Computed values

Q: What does r2SCAN + SOC give for RbPdHBr6 [P-1]?
A: The VB spin splitting is 0.00 meV, the valence-band spin-splitting coefficient α is 0.00 eV Å, the conduction-band spin splitting is 0.00 meV and the SOC-induced spin-splitting parameter α (conduction band) is 0.00 eV Å.

Q: What does r²SCAN give for Au2 Ga1 Hf1 [#139]?
A: The electronic density of states at the Fermi level N(EF) is 0.41 per eV per atom.